Calculated properties

buckled-dimer Si$_{0.5}$Ge$_{0.5}$(100)p(2×2) surface without adsorbates, surface Ge atom (bonded to 3 Si, and to Zn of the adsorbate; 0.4 Å below the adsorbate-free surface's top heavy atom) beside reacted ZnEt2 (split into C2H5Zn (on Ge) and C2H5 (on Si)), adsorption density 0.82 nm⁻² | r2SCAN on r2SCAN+rVV10 geometries (remark: one random arrangement of the alloy; other products may be lower) | Q$_{Bader}$ of Ge (ground state) -0.36 e | net Bader charge of the core-ionized germanium atom, core-hole charge included -0.93 e